Computed values

Crystal & Symmetry & System & Method & Remark & Result \\
\hline
amorphous In-Ga-Zn oxide (In:Ga:Zn = 1:3:2) & - & O atom (bonded to 3 Ga; 2.78 Å from the defect) at an O vacancy holding one H (charge -1; as H on metal; the missing O was bonded to 3 Ga; nearest metals Ga at 1.6 Å, Ga at 1.8 Å, Ga at 2.1 Å, Ga at 3.4 Å and Ga at 3.6 Å) & r²SCAN & not checked against measurements; a learned potential made the glass; metals trap two of the electrons, and in HSE06 such forms are almost never as stable as charge +1; without the cell's charged background, about 0.2 eV higher per unit of positive charge; with the core hole its sign may differ & O 1s XPS binding energy shift (initial-state approximation) referenced to the mean of all O sites in the defect-free film -0.24 eV; initial-state O 1s core-level binding energy shift relative to the same atom in the defect-free structure -0.17 eV \\
YAl$_3$N$_4$ & Cm, no. 8 & Si substituting for Y, alloy with ordered site occupancies, growth conditions best suited to forming the defect, μ_Si − μ_Si(elemental) = -0.15 eV, μ_Y − μ_Y(elemental) = -1.69 eV & r2SCAN with HSE06 band edges + a hydrogenic model with r2SCAN's band mass & the host itself is unstable; the chemical potentials are unsure; not checked against measurements & formation energy in the 0 charge state with the Fermi level at the valence band maximum -1.26 eV \\
gas-phase dissociative ionization e⁻ + HfF(NMe2)2 → HfF(NMe2) + NMe2⁺ + 2 e⁻ & - & - & PBE0-D3(BJ)//ωB97X-D3(BJ) & not checked against measurements; a ground state's spin is unsure; the ion is taken intact, though it has a lower isomer & thermochemical reaction threshold ΔE(0 K) 12.56 eV \\
a free-standing (011) film of 8 cation layers cut from monoclinic (P21/c) HfO2 & - & with 1 × (O added as a peroxide) on each face per 37 Å² cell & r2SCAN+rVV10 & not checked against measurements; rough & E(triplet) − E(singlet) 3.5 eV \\